First-principles data

We ran r2SCAN meta-GGA on Ag4Au2Ga (P-1) and found that its heat of formation is -0.05 eV/atom.
When Au4 In2 Sr3 (C2/m, monoclinic) is calculated with r2SCAN meta-GGA, the real part of the relative permittivity at 633 nm is -3.8 and the absorptive part ε<sub>2</sub> of the complex permittivity for 633 nm light is 14.
When CsMg4Mn6O15 (Im-3m) is calculated with r2SCAN+U, the mean Bader charge on cesium atoms is 0.88 e, the mean Bader charge on magnesium atoms is 1.76 e, the mean Bader charge on manganese atoms is 1.89 e and the mean Bader charge on oxygen atoms is -1.28 e.
We ran r2SCAN+U+rVV10 on CsSn2VBr8 (P-1) and found that its energy above hull (E<sub>hull</sub>) is 43 meV/atom, its ρ is 4.41 g/cm3 and its formation energy E<sub>f</sub> calculated with spin–orbit coupling (SOC) is -1.111 eV/atom.
We ran HSE06 hybrid DFT on Ca2MgAsP (Cmc21) and found that its calculated VBM–CBM gap is 2.04 eV.
When Hf1 Pt4 Zn2 Zr1 (P4/mmm, tetragonal) is calculated with r2SCAN meta-GGA, the imaginary part of the interband dielectric function at 0.5 eV is 54, the imaginary part of the interband dielectric function at 0.75 eV is 40, the imaginary part of the interband dielectric function at 1 eV is 38, the imaginary part of the interband dielectric function at 1.25 eV is 31, the imaginary part of the interband dielectric function at 1.5 eV is 26 and the imaginary part of the interband dielectric function at 2 eV is 26.
When P1 Se1 Sn4 Te2 (P2/m, monoclinic) is calculated with r2SCAN+rVV10, the color coordinate L* is 88, the colour parameter a* is 1, the b* is 2 and the CIELAB chroma is 2.
When Ag2 Ge1 Hg1 S3 Se1 (Cm, monoclinic) is calculated with r2SCAN meta-GGA, the average electron effective mass is 0.12 mₑ.
We ran r2SCAN meta-GGA on Pd4 Sb4 Ti1 Zr2 (I-42m, tetragonal) and found that its Ti quadrupolar coupling magnitude is 3.86 MHz and its maximum titanium nuclear quadrupole resonance (NQR) frequency is 0.827 MHz.
We ran r2SCAN+rVV10 shifted to the HSE06 gap on At1 Ba2 P1 (R-3m, rhombohedral) and found that its real part of the refractive index at 589 nm with the electric field perpendicular to c is 2.82 and its refractive index n in the crystallographic c direction at λ = 589 nm is 2.75.
We ran HSE06 hybrid DFT on C11H16O6 (P21) and found that its calculated VBM–CBM gap is 5.82 eV.
We ran r2SCAN meta-GGA on ScNi4Cu2 (I4/mmm) and found that its PDOS(E<sub>F</sub>) of scandium 3d orbitals per eV per atom of Sc is 0.32, its PDOS(E<sub>F</sub>) of nickel 3d orbitals per eV per atom of Ni is 0.72 and its PDOS(E<sub>F</sub>) of copper 3d orbitals per eV per atom of Cu is 0.13.
When Ag1 Ba1 Ge1 Li1 S4 (I-4, tetragonal) is calculated with r2SCAN meta-GGA, the in-plane electron effective mass m*<sub>ab</sub> is 0.52 mₑ and the m<sub>e</sub>*[001] is 0.43 mₑ.
When C<sub>5</sub>H<sub>12</sub>BaCl<sub>2</sub>O<sub>11</sub>P<sub>2</sub> (C2/m, monoclinic) is calculated with r2SCAN+rVV10, the electron effective mass along b is 1.7 mₑ and the effective mass m<sub>n</sub>* for electrons 2° away from the a axis is 9.4 mₑ.
We ran r2SCAN meta-GGA on Sn2 Sr1 (P-3m1, trigonal) and found that its tin 5s occupation number per atom is 1.5, its band center ε_5s − E<sub>F</sub> of occupied Sn states is -7.96 eV, its tin 5p occupation number per atom is 3.1 and its band center ε_5p − E<sub>F</sub> of occupied Sn states is -3.02 eV.
When As1 Ca8 I4 P3 (R-3m, rhombohedral) is calculated with r2SCAN+rVV10, the Ca–P nearest-neighbor distance is 2.85 Å, the Ca–As nearest-neighbor distance is 2.88 Å and the Ca–I nearest-neighbor distance is 3.34 Å.
When Cs2SnI3Cl (Immm) is calculated with r2SCAN+rVV10 shifted to the HSE06 gap, the refractive index in the long-wavelength limit is 2.22, the high-frequency dielectric constant is 4.94, the refractive index at 589 nm is 2.24, the birefringence Δn at long wavelengths is 0.516, the 589 nm birefringence is 0.326 and the threshold energy for direct absorption of 1 per micrometer is 1.37 eV.
When Pt3 Ru3 V2 (Pmmm, orthorhombic) is calculated with r2SCAN meta-GGA, the PDOS(E<sub>F</sub>) of vanadium 3d orbitals per eV per atom of V is 0.52, the PDOS(E<sub>F</sub>) of ruthenium 4d orbitals per eV per atom of Ru is 0.57 and the PDOS(E<sub>F</sub>) of platinum 5d orbitals per eV per atom of Pt is 0.26.
We ran r2SCAN+rVV10 on C<sub>11</sub>H<sub>10</sub>O<sub>5</sub> (P2<sub>1</sub>, monoclinic) and found that its heat of formation is -0.44 eV/atom.
When Mg2 Mn1 N4 Ti1 (P2/m, monoclinic) is calculated with r2SCAN meta-GGA, the average volume of magnesium atoms by Bader partitioning is 4.5 Å³, the average volume of manganese atoms by Bader partitioning is 7.4 Å³, the average volume of titanium atoms by Bader partitioning is 7.0 Å³ and the average volume of nitrogen atoms by Bader partitioning is 13.0 Å³.
We ran r2SCAN meta-GGA on Ho2CuGe6 (Amm2) and found that its germanium 4p occupation number per atom is 2.7 and its band center ε_4p − E<sub>F</sub> of occupied Ge states is -3.62 eV.
We ran HSE06 hybrid DFT on Na2Sr2USe6 (C2/m) and found that its calculated VBM–CBM gap is 1.92 eV.
We ran r2SCAN meta-GGA on Ag1 Zn2 Zr1 (Cmcm, orthorhombic) and found that its D(E<sub>F</sub>) is 0.61 per eV per atom.
When Eu2Pt3CuSi4 (P-4m2) is calculated with r2SCAN meta-GGA, the heat of formation is -0.94 eV/atom.